DFT results

compound  space group  system  theory  remark  result  experimental value
Lu4AlNbO10  Cc  -  GGA-PBE  -  orientationally averaged effective hole mass (harmonic average) 6.706 m_e  -
monoclinic soda ash  -  (010) biaxial strain, ε = +2%  GGA-PBE  doubtful  orientationally averaged effective hole mass (harmonic average) 3.051 m_e  -
Cs3BiSbBr9  P3m1  +2.4% strain applied along the [1-100] axis  GGA-PBE  -  orientationally averaged effective hole mass (harmonic average) 1.340 m_e; strain energy 0.650 meV/atom; stress along the uniaxial loading direction (positive for tension) 0.229 GPa  -
GeSi2N4  Pm  -3% biaxial strain in the (100) plane  GFN1-xTB (tight binding)  -  orientationally averaged effective hole mass (harmonic average) 2.190 m_e; strain energy 20.99 meV/atom; mean in-plane stress σ∥ (positive = tensile) -9.481 GPa  -
Pb2AlTaO6  P4/mmm  -  rev-vdW-DF2  -  orientationally averaged effective hole mass (harmonic average) 0.492 m_e  -
Sn2GeSi3N8  Pm  (001) biaxial strain, ε = +0.75%  revPBE+D3(BJ)  doubtful  orientationally averaged effective hole mass (harmonic average) 3.168 m_e  -
gallium(III) phosphide  R-3m  (10-10) biaxial strain, ε = -0.8%  LDA  -  orientationally averaged effective hole mass (harmonic average) 0.219 m_e; strain energy 1.514 meV/atom; mean in-plane stress σ∥ (positive = tensile) -1.515 GPa  unstrained GaP (F-43m): hole mass = 0.5 m_e (298 K)
cinnabar mercuric telluride  -  (0001) biaxial strain, ε = +1%  GGA-PBE  -  orientationally averaged effective hole mass (harmonic average) 0.708 m_e; strain energy 0.276 meV/atom; mean in-plane stress σ∥ (positive = tensile) 0.135 GPa  unstrained HgTe (F-43m): hole mass = 0.5 m_e (density-of-states)